Within GGA-PBEsol, SrFeRhP$_{2}$ (space group I$\bar{4}$m2) is found to have an electronic density of states near the Fermi level (within about 0.4 eV) of 0.458 states/eV per atom and a maximum zone-centre vibrational frequency of the computational cell of 429.2 cm^-1.